Simulation summary

- Al(CH3)3* → Al(CH3)2* + CH3* on Mo(110) precovered with 6.2 O atoms/nm², in-plane cell area 1.12 nm²: harmonic transition-state theory on RPBE//rev-vdW-DF2 (remark: may be too fast, as any rise to the separated fragments isn't counted) log10(reaction probability per collision from the gas) at 300 °C, site blocking by the layer ignored -7.9
- NH3(a) → NH2(a) + H(a) on the Ir(111) surface with a preadsorbed oxygen density of 9.7 atoms/nm², in-plane cell area 1.03 nm²: harmonic transition-state theory on rev-vdW-DF2 (remark: this method missed its lab check on clean surfaces' barriers; the barrier may be too high, as the path starts above the reactants' lowest state; the layer rearranges into a higher form than its reference, and a lower one may exist; the search may have missed a lower arrangement of the layer) log10(reaction probability per collision from the gas) at 300 °C, site blocking by the layer ignored -8.8
- fragmentation of surface-bound Ta(CH3)3Cl2 into Ta(CH3)2Cl2 and CH3 adsorbates on Si-terminated TaSi2(10-12) after preadsorption of 17.7 × 10¹⁴ Ta atoms/cm², in-plane cell area 1.53 nm²: harmonic transition-state theory on RPBE//rev-vdW-DF2 (remark: the layer has a lower arrangement that the search missed; the surface itself rearranges; the saddle is mainly another motion than the bond's breaking; may be too fast, as any rise to the separated fragments isn't counted) reactive sticking coefficient at 300 °C (log10) 0.0
- RuF5* dissociation to RuF4* + F* on the (100) face of Al-terminated RuAl carrying 4.7 C2H5 per nm², in-plane cell area 1.07 nm²: harmonic transition-state theory on rev-vdW-DF2 (remark: this method missed its lab check on clean surfaces' barriers; the layer rearranges into a higher form than its reference, and a lower one may exist; may be too fast, as any rise to the separated fragments isn't counted) log10(reaction probability per collision from the gas) at 300 °C, site blocking by the layer ignored 0.0
- reaction Ru(Me-amd)2(CO)2* → Ru(Me-amd)2(CO)* + CO* on Ru(10-15) precovered with 5.9 CO per nm², 1.69 nm² cell, Me-amd: N,N'-dimethylacetamidinate: harmonic transition-state theory on RPBE//rev-vdW-DF2 (remark: the saddle has no imaginary mode on a rigid slab; any barrier to entering the layer is left out; may be too fast, as any rise to the separated fragments isn't counted) log10(reaction probability per collision from the gas) at 300 °C, site blocking by the layer ignored -22.8
- CH3CH2OH* → CH3CHOH* + H* on Rh(111) at a MeCp precoverage of 1.9 nm⁻², in-plane cell area 1.57 nm²: harmonic transition-state theory on r2SCAN+rVV10//rev-vdW-DF2 (remark: the same calculation in rev-vdW-DF2 missed its lab check on clean surfaces' barriers; any barrier to entering the layer is left out; the slab's lower magnetic state isn't used) log10(reaction probability per collision from the gas) at 300 °C, site blocking by the layer ignored -1.4
- dissociation of adsorbed SiHCl3 into adsorbed SiCl3 and H on Cl-covered, Si-terminated tetragonal WSi2(112) (8.0 Cl nm⁻²), in-plane cell area 1.24 nm²: harmonic transition-state theory on rev-vdW-DF2 (remark: this method missed its lab check on clean surfaces' barriers; the surface itself rearranges; counts from the reactant's rearranged layer; the top may be too high, as its layer is in a higher form than the reactant's; may include a further rebuilding of the surface; may be too fast, as any rise to the separated fragments isn't counted) log10(reaction probability per collision from the gas) at 300 °C, site blocking by the layer ignored -26.1
- adsorbed SiH2I2 → adsorbed SiH2I + adsorbed I on Co/Si-terminated CoSi(100) bearing 3.2 Me-amd ligands per nm², 1.56 nm² cell, Me-amd: N,N'-dimethylacetamidinate: harmonic transition-state theory on r2SCAN+rVV10//rev-vdW-DF2 (remark: the same calculation in rev-vdW-DF2 missed its lab check on clean surfaces' barriers; the layer has a lower arrangement that the search missed; the saddle has no imaginary mode on a rigid slab; any barrier to entering the layer is left out; the saddle is mainly another motion than the bond's breaking; the slab's lower magnetic state isn't used) log10(reaction probability per collision from the gas) at 300 °C, site blocking by the layer ignored -2.8
- the reaction SiH3Cl* → SiH3* + Cl* on Si-terminated NbSi2(10-12) precovered with 7.8 CH3O per nm², 1.53 nm² cell: harmonic transition-state theory on rev-vdW-DF2 (remark: this method missed its lab check on clean surfaces' barriers; the saddle has no imaginary mode on a rigid slab; the surface itself rearranges; the layer rearranges into a higher form than its reference, and a lower one may exist; the barrier may be too low, as DFT didn't follow the whole path) log10(reaction probability per collision from the gas) at 300 °C, site blocking by the layer ignored -18.7
- reaction Cu(iPr-amd)* → Cu(CH3CH(CH2)NC(CH3)NCH(CH3)CH3)* + H* on Al-terminated θ-CuAl2(001) precovered with 5.5 C2H5 per nm², 1.83 nm² cell, iPr-amd: N,N'-diisopropylacetamidinate: harmonic transition-state theory on RPBE//rev-vdW-DF2 (remark: the surface itself rearranges; the layer rearranges into a higher form than its reference, and a lower one may exist; may be too fast, as any rise to the separated fragments isn't counted) log10(reaction probability per collision from the gas) at 300 °C, site blocking by the layer ignored -35.8